Calculated properties

Ag3In (P-3m1), (0001) in-plane biaxial strain of +2.4%, no out-of-plane cell relaxation
functional: LAK
remark: doubtful
Fermi velocity averaged over the Fermi surface: 11.64 10⁵ m/s

TiGa (P4/nmm)
functional: DFT (PBEsol)
theoretical VBM–CBM gap: 0.00 eV

InSn (Pm-3m)
functional: MACE-MPA-0 (machine-learned potential)
cell volume per atom: 27.3 Å3/atom

InGa3Al2As6 (P3m1)
functional: WC
cell volume per atom: 24.1 Å3/atom

NbNiCo2 (P4/mmm)
functional: DFT (PBEsol)
cell volume per atom: 11.6 Å3/atom

EuAg3Au2 (Cmmm)
functional: LDA (VWN)
max. atomic spin moment ms: 6.766 μB

Al5InAs3P3 (P1), +3.6% uniaxial strain along [100]
functional: DFT (PBEsol)
lattice parameter a: 7.146 Å
unit-cell parameter b: 6.849 Å
c-axis length: 6.924 Å
crystallographic density Dx: 3.448 g/cm³
mean nearest-neighbor separation: 2.415 Å
shortest In–X distance (X in the first shell): 2.535 Å

Ni2GaAs (Pmc2_1), (001) in-plane biaxial strain of +2%, no out-of-plane cell relaxation
functional: MACE-MPA-0 (machine-learned potential)
strain-induced change in total energy: 6.858 meV/atom
average in-plane normal stress (+ tensile, − compressive): 3.738 GPa